Simulation summary

Sr2Fe2BiAsN (space group Cm, No. 8) (1/1 SL) was studied in DFT-PBEsol (remark: not the ground state; doubtful), where its crystallographic density Dx equals 7.043 g/cm³, its avg. NN distance rNN equals 2.228 Å, its a equals 11.32 Å, its unit-cell edge length b equals 4.046 Å, its c equals 7.320 Å and its β angle of the conventional unit cell equals 124.6 °. Within DFT-r2SCAN, Hf2Ti2PdCu (space group Cmmm, No. 65) (1/1 SL) is found to have a crystallographic density Dx of 9.932 g/cm³, an avg. NN distance rNN of 2.795 Å, an a of 4.341 Å, a unit-cell edge length b of 11.15 Å, a c of 4.300 Å and an average bond length from Hf to its 12 closest atoms of 2.935 Å. Ba3SrCa4Sn2Si2 (space group Pm, No. 6) (1/1 SL) was studied in DFT-r2SCAN, where its crystallographic density Dx equals 3.780 g/cm³, its avg. NN distance rNN equals 3.252 Å, its a equals 8.614 Å, its unit-cell edge length b equals 5.149 Å, its c equals 9.444 Å and its β angle of the conventional unit cell equals 90.23 °. In the lab, CuTlSe2 (I-42d) shows a density of 7.11 g/cm³ (chalcopyrite, L.T.) and a = 5.83 Å (chalcopyrite, 300 K). chalcopyrite CuTlSe2 was studied in DFT-r2SCAN, where its crystallographic density Dx equals 6.878 g/cm³, its avg. NN distance rNN equals 2.488 Å, its a equals 5.891 Å, its c equals 11.85 Å and its average bond length from Tl to its 4 closest atoms equals 2.721 Å. Within DFT-r2SCAN, Ta5Ru (space group Cmmm) is found to have a crystallographic density Dx of 16.28 g/cm³, an avg. NN distance rNN of 2.780 Å, an a of 4.579 Å, a unit-cell edge length b of 9.832 Å, a c of 4.558 Å and an average bond length from Ta to its 8 closest atoms of 2.817 Å. Within DFT-r2SCAN, ZrTiTaVN2 (space group Pma2, No. 28) (2/2 SL) is found to have a crystallographic density Dx of 8.616 g/cm³, an avg. NN distance rNN of 2.071 Å, an a of 4.537 Å, a unit-cell edge length b of 9.019 Å, a c of 7.516 Å and an average bond length from Ti to its 5 closest atoms of 2.195 Å. Within DFT-r2SCAN, K2Au4AsP (space group Pc, No. 7) (2/2 SL) is found to have a crystallographic density Dx of 6.461 g/cm³, an avg. NN distance rNN of 2.661 Å, an a of 8.128 Å, a unit-cell edge length b of 8.097 Å, a c of 8.529 Å and a β angle of the conventional unit cell of 117.1 °. Within DFT-r2SCAN, Pd2AlCu (space group Pmmm, No. 47) (3/3 SL) is found to have a crystallographic density Dx of 9.219 g/cm³, an avg. NN distance rNN of 2.561 Å, an a of 3.391 Å, a unit-cell edge length b of 4.038 Å, a c of 11.97 Å and an average bond length from Cu to its 8 closest atoms of 2.633 Å.